Calculated properties

With r²SCAN+rVV10, we obtain for CrAl31Bi16Sb16 (C2) a site magnetic moment (max.) of 3.48 μB, a saturation magnetic polarisation Js of 0.00 T and an energy advantage of parallel spin alignment over the best alternative arrangement of -2 meV per magnetic atom. With r²SCANh, we obtain for Sr7SnNb16O32 (Cm) a net magnetic moment μ of 0.00 Bohr magnetons per atom. With r2SCAN, we obtain for NbMoB (Cmcm) a formation energy of -0.56 eV per atom. With r²SCAN+D4, we obtain for Ac₄N₃ (R3̄m, rhombohedral) a formation energy of -1.18 eV per atom. With r²SCANh, we obtain for Mg₁₅BeSn₁₆O₄₈ (R3, rhombohedral) a calculated E_gap of 4.28 eV. With HSE06, we obtain for LaYO2(O2) (Cm) a calculated smallest direct gap of 5.55 eV, a calculated band gap in the presence of spin-orbit coupling of 5.41 eV, a crystal density of 5.75 g/cm3 and an energy above the convex hull of competing phases of 43 meV atom⁻¹. With r2SCAN, we obtain for Ca₄V₂O₉ (P3̄c1, trigonal) a net magnetic moment μ of 0.00 Bohr magnetons per atom. Calculations on Pb15OsTe24 (P1) with r²SCAN+rVV10 yield a crystal density of 7.86 g/cm3 and a cohesive energy of the solid of 3.13 eV per atom.